Simulation summary

1. orthorhombic Co₆AgCu₇ (Amm2, No. 38), Al substituting for Co (site 6 of 6), doped with 8.33% aluminum: DFT (PBEsol) N(E) within ~0.4 eV of EF 0.825 states/eV per atom, DOS spin polarization near EF -52.41 %, net spin magnetization integrated over the cell 16.08 μ_B, largest local magnetic moment (spin contribution) 1.567 μ_B